r²SCAN gives monoclinic K2Ce(NO3)6 (space group P2_1/c, monoclinic) a field gradient Vzz (K) of -1.21 ×10²¹ V/m², a field gradient's asymmetry (K) of 0.81, a quadrupole coupling size (K) of 1.76 MHz, a highest NQR line (K) of 0.969 MHz, a field gradient Vzz (Ce) of -3.32 ×10²¹ V/m² and a field gradient's asymmetry (Ce) of 0.22.